Within r2SCAN meta-GGA, BaPt3Ge2 (space group C2/m) is found to have an avg. Bader charge (Ba) of 1.28 e, an avg. Bader charge (Pt) of -0.67 e and an avg. Bader charge (Ge) of 0.37 e.

Within r2SCAN+rVV10, LiNaBrCl (space group P63mc) is found to have a principal EFG component V_zz at the Cl site of 2.35 ×10²¹ V/m², a Cl-site field-gradient asymmetry parameter of 0.00, a magnitude of C_Q(Cl) of 4.65 MHz and a highest zero-field quadrupole resonance frequency of the Cl nuclei of 2.32 MHz.

BaGeReO6 (space group P312) was studied in r2SCAN meta-GGA, where its m_e* (∥ ab) equals 3.2 mₑ and its electron effective mass along the c axis equals 31 mₑ.

Within r2SCAN+U, Np2LiKBr8 (space group P-1) is found to have a magnetic moment on the neptunium atom of 3.76 Bohr magnetons.

Within r2SCAN+rVV10, BaCs6Br8 (space group R-3) is found to have a principal EFG component V_zz at the Cs site of 2.62 ×10²¹ V/m², a Cs-site field-gradient asymmetry parameter of 0.87, a magnitude of C_Q(Cs) of 0.217 MHz, a highest zero-field quadrupole resonance frequency of the Cs nuclei of 0.043 MHz, a principal EFG component V_zz at the Ba site of 0.73 ×10²¹ V/m² and a Ba-site field-gradient asymmetry parameter of 0.00.

C3H9Br2N (space group P21/c) was studied in r2SCAN+rVV10, where its C 2p orbital occupancy per atom equals 3.0, its occupied C 2p band center relative to the valence band maximum equals -5.13 eV, its H 1s orbital occupancy per atom equals 0.6, its occupied H 1s band center relative to the valence band maximum equals -5.33 eV, its N 2p orbital occupancy per atom equals 3.4 and its occupied N 2p band center relative to the valence band maximum equals -7.19 eV.

UCsSe2 (space group R-3m) was studied in r2SCAN+rVV10, where its spin polarization P of the electric current equals 100 %.

Pd4Mg3 (space group R-3) was studied in r2SCAN meta-GGA, where its avg. Bader charge (Mg) equals 1.59 e and its avg. Bader charge (Pd) equals -1.19 e.

Within r2SCAN meta-GGA, Tl2NiC4N4 (space group P21/c) is found to have an elastic stiffness C46 of -1.4 GPa.

Within r2SCAN meta-GGA, CaYRh4Ge4 (space group P4/mmm) is found to have a G of 67.3 GPa, a modulus of elasticity in tension of 172 GPa, a Poisson ratio of 0.28, a density of 7.83 g cm⁻³, a B of 128 GPa and a universal anisotropic index of 0.17.

Within GW (G₀W₀@r2SCAN), Rh2MnO4 (space group Fd-3m) is found to have a computed VBM–CBM gap of 2.2 eV.

Within r2SCAN meta-GGA, BiSn4Mg5 (space group P4/mmm) is found to have a Bi 6p orbital occupancy per atom of 3.9 and an occupied Bi 6p band center relative to the Fermi level of -3.25 eV.